DFT results

formula; case; theory; remark; initial-state O 1s core-level shift (CLS) from the mean O binding energy in the defect-free film [eV]; initial-state O 1s core-level binding energy shift relative to the same atom in the defect-free structure [eV]
low-density amorphous InGaZnO4 (4.75 g/cm³); "O atom (bonded to 2 Ga and 1 Zn; 2.88 Å from the defect) at interstitial H (charge -1; as a hydroxyl; nearest metals Zn at 2.6 Å, Zn at 2.6 Å, In at 2.7 Å, Ga at 2.8 Å and Ga at 3.1 Å)"; r²SCAN; "not checked against measurements; a learned potential made the glass; metals trap two of the electrons, and in HSE06 such forms are almost never as stable as charge +1; without the cell's charged background, about 0.2 eV higher per unit of positive charge; with the core hole its sign may differ"; -0.21; 0.07
amorphous In-Ga-Zn oxide (In:Ga:Zn = 5:1:3); "O atom (bonded to 3 In and 1 Zn; 2.40 Å from the defect) at an O vacancy (charge +2; the missing O was bonded to 3 In; nearest metals In at 2.3 Å, In at 2.6 Å, In at 2.6 Å, Zn at 2.9 Å and In at 2.9 Å)"; r²SCAN; "not checked against measurements; a learned potential made the glass; without the cell's charged background, about 0.2 eV higher per unit of positive charge; with the core hole its sign may differ"; 0.27; 0.59
amorphous In-Ga-Zn oxide (In:Ga:Zn = 2:1:2); "O atom (bonded to 3 In and 1 Zn; 3.10 Å from the defect) at an O vacancy (charge +2; the missing O was bonded to 2 Ga and 1 Zn; nearest metals Zn at 2.1 Å, Ga at 2.3 Å, Ga at 2.8 Å, Zn at 3.1 Å and In at 3.1 Å)"; r²SCAN; "not checked against measurements; a learned potential made the glass; without the cell's charged background, about 0.2 eV higher per unit of positive charge; with the core hole its sign may differ"; 0.23; 0.09
amorphous In-Ga oxide (In:Ga = 3:1); "O atom (bonded to 3 In; 2.54 Å from the defect) at an O vacancy holding one H (charge -1; as H on metal; the missing O was bonded to 4 In; nearest metals Ga at 1.6 Å, In at 2.2 Å, In at 2.3 Å, In at 2.6 Å and In at 3.7 Å)"; r²SCAN; "not checked against measurements; a learned potential made the glass; it may ionize in a larger cell; metals trap two of the electrons, and in HSE06 such forms are almost never as stable as charge +1; without the cell's charged background, about 0.2 eV higher per unit of positive charge; with the core hole its sign may differ"; 0.00; 0.30
amorphous In-Ga-Zn oxide (In:Ga:Zn = 1:2:1); "O atom (bonded to 2 In and 1 Ga; 3.68 Å from the defect) at an O vacancy holding two H (charge +2; as one H on metal and a hydroxyl; the missing O was bonded to 1 Ga and 3 Zn; nearest metals Zn at 1.8 Å, Zn at 1.9 Å, Zn at 2.1 Å, Ga at 2.4 Å and In at 3.4 Å)"; r²SCAN; "not checked against measurements; a learned potential made the glass; without the cell's charged background, about 0.2 eV higher per unit of positive charge; with the core hole its sign may differ"; 0.25; 0.26
non-crystalline Ga2O3; "O atom (bonded to 3 Ga; 3.38 Å from the defect) at an O vacancy (charge 0; the missing O was bonded to 4 Ga; nearest metals Ga at 1.5 Å, Ga at 1.8 Å, Ga at 2.3 Å, Ga at 2.3 Å and Ga at 3.4 Å)"; r²SCAN; "not checked against measurements; a learned potential made the glass; with the core hole its sign may differ"; -0.16; 0.13
amorphous In-Ga-Zn-O (In:Ga:Zn = 1:1:2); "O atom (bonded to 1 In and 2 Ga; 3.52 Å from the defect) at an O vacancy holding one H (charge +1; as H on metal; the missing O was bonded to 1 In, 1 Ga and 2 Zn; nearest metals Zn at 1.9 Å, Zn at 1.9 Å, In at 2.3 Å, Ga at 2.9 Å and Ga at 3.6 Å)"; r²SCAN; "not checked against measurements; a learned potential made the glass; without the cell's charged background, about 0.2 eV higher per unit of positive charge; with the core hole its sign may differ"; -0.19; 0.22
amorphous In-Ga-Zn-O (In:Ga:Zn = 10:1:1); "O atom (bonded to 3 In; 1.64 Å from the defect) at interstitial H (charge +1; as a hydroxyl; nearest metals In at 2.7 Å, In at 2.7 Å, In at 2.8 Å, In at 2.8 Å and In at 2.9 Å)"; r²SCAN; "not checked against measurements; a learned potential made the glass; without the cell's charged background, about 0.2 eV higher per unit of positive charge; with the core hole its sign may differ"; 0.57; 0.55
amorphous In-Ga-Zn-O (In:Ga:Zn = 1:3:6); "O atom (bonded to 2 Ga and 2 Zn; 2.76 Å from the defect) at an O vacancy holding two H (charge +2; as one H on metal and a hydroxyl; the missing O was bonded to 1 Ga and 3 Zn; nearest metals Ga at 1.7 Å, Zn at 2.0 Å, Zn at 2.1 Å, Zn at 2.4 Å and Ga at 3.3 Å)"; r²SCAN; "not checked against measurements; a learned potential made the glass; includes a lasting rearrangement of the glass; without the cell's charged background, about 0.2 eV higher per unit of positive charge; with the core hole its sign may differ"; 0.72; 0.00
amorphous In-Zn oxide (In:Zn = 1:3); "O atom (bonded to 2 In and 2 Zn; 3.80 Å from the defect) at an O vacancy holding one H (charge +1; as H on metal; the missing O was bonded to 2 In and 2 Zn; nearest metals Zn at 1.8 Å, Zn at 2.3 Å, In at 2.5 Å, In at 2.6 Å and Zn at 2.8 Å)"; r²SCAN; "not checked against measurements; a learned potential made the glass; without the cell's charged background, about 0.2 eV higher per unit of positive charge; with the core hole its sign may differ"; -0.10; -0.01